Simulation summary

formula	system	functional	remark	result
the reaction NH2* + O* → NH* + OH* on Ru(10-11)	-	harmonic transition-state theory on optB88-vdW//rev-vdW-DF2	the same calculation in rev-vdW-DF2 missed its lab check on barriers; the barrier may be too low, as DFT didn't follow the whole path	log10 of the forward rate constant in s⁻¹ (200 °C, per site at unit coverages) 4.2; log10 of the forward rate constant in s⁻¹ (300 °C, per site at unit coverages) 5.7; log10 of the forward rate constant in s⁻¹ (400 °C, per site at unit coverages) 6.7; log10 of the backward rate constant in s⁻¹ (300 °C, per site at unit coverages) 5.2
CC(O)CCO* → 2 CCO* on Mo(321)	-	harmonic transition-state theory on r2SCAN+rVV10//rev-vdW-DF2	the same calculation in rev-vdW-DF2 missed its lab check on barriers	log10 of the forward rate constant in s⁻¹ (200 °C) 2.1; log10 of the forward rate constant in s⁻¹ (300 °C) 4.2; log10 of the forward rate constant in s⁻¹ (400 °C) 5.7; log10 of the backward rate constant in s⁻¹ (300 °C, per site at unit coverages) -1.1
fragmentation of surface-bound SiCl2SiCl3 into surface-bound SiCl3 and SiCl2 on the silicon-terminated (10-11) face of MoSi2 in its hexagonal form	-	harmonic transition-state theory on optB88-vdW//rev-vdW-DF2	the same calculation in rev-vdW-DF2 missed its lab check on barriers	log10 of the forward rate constant in s⁻¹ (200 °C) 8.5; log10 of the forward rate constant in s⁻¹ (300 °C) 9.2; log10 of the forward rate constant in s⁻¹ (400 °C) 9.7; log10 of the backward rate constant in s⁻¹ (300 °C, per site at unit coverages) 2.7
the reaction Al(N(CH3)3)* → Al* + N(CH3)3* on Al-terminated Al3Ta(110)	-	harmonic transition-state theory on RPBE//rev-vdW-DF2	-	log10 of the forward rate constant in s⁻¹ (200 °C) 11.4; log10 of the forward rate constant in s⁻¹ (300 °C) 11.7; log10 of the forward rate constant in s⁻¹ (400 °C) 11.9; log10 of the backward rate constant in s⁻¹ (300 °C, per site at unit coverages) 10.2
the reaction CH2CHCHCH2O* + O* → CH2CHCHCHO* + OH* on Ir(211)	-	harmonic transition-state theory on r2SCAN+rVV10//rev-vdW-DF2	the same calculation in rev-vdW-DF2 missed its lab check on barriers	log10 of the forward rate constant in s⁻¹ (200 °C, per site at unit coverages) -11.1; log10 of the forward rate constant in s⁻¹ (300 °C, per site at unit coverages) -6.9; log10 of the forward rate constant in s⁻¹ (400 °C, per site at unit coverages) -3.9; log10 of the backward rate constant in s⁻¹ (300 °C, per site at unit coverages) -12.1
the reaction CHCCH* → CHC* + CH* on Ni/Si-terminated NiSi(111) precovered with 10.4 Si per nm²	1.16 nm² cell	harmonic transition-state theory on optB88-vdW//rev-vdW-DF2	the same calculation in rev-vdW-DF2 missed its lab check on clean surfaces' barriers; the surface itself rearranges	log10 of the forward rate constant in s⁻¹ (200 °C) -10.0; log10 of the forward rate constant in s⁻¹ (300 °C) -5.9; log10 of the forward rate constant in s⁻¹ (400 °C) -2.9; log10 of the backward rate constant in s⁻¹ (300 °C, per site at unit coverages) -6.8
RhO(chd)* dissociation to RhO* + chd* on the (111) surface of rhodium	chd: 1,3-cyclohexadiene	harmonic transition-state theory on r2SCAN+rVV10//rev-vdW-DF2	the same calculation in rev-vdW-DF2 missed its lab check on barriers; DFT didn't follow the whole path; the slab's lower magnetic state isn't used	log10 of the forward rate constant in s⁻¹ (200 °C) 3.7; log10 of the forward rate constant in s⁻¹ (300 °C) 5.1; log10 of the forward rate constant in s⁻¹ (400 °C) 6.1; log10 of the backward rate constant in s⁻¹ (300 °C, per site at unit coverages) 7.2